DFT results

| formula | method | remark | log10 of the forward rate constant in s⁻¹ at 200 °C | log10 of the forward rate constant in s⁻¹ at 300 °C | log10 of the forward rate constant in s⁻¹ at 400 °C | log10 of the site-normalized backward rate constant in s⁻¹ at unit coverages, 300 °C |
|---|---|---|---|---|---|---|
| surface reaction Ru(CH<sub>3</sub>C(O)CC(CH<sub>3</sub>)O)(ads) → Ru(ads) + CH<sub>3</sub>C(O)CC(CH<sub>3</sub>)O(ads) on RuAl(100) (Al termination) | harmonic transition-state theory on r2SCAN+rVV10//rev-vdW-DF2 | the same calculation in rev-vdW-DF2 missed its lab check on barriers | 3.9 | 5.5 | 6.6 | 3.1 |